Calculated properties

Compound	System	Theory	Lowest ω_opt(Γ) (< 0 if imaginary) [1/cm]
t-Te	uniaxial strain ∥ [1-100]: -1.5%	PBE+D3(BJ)	79.19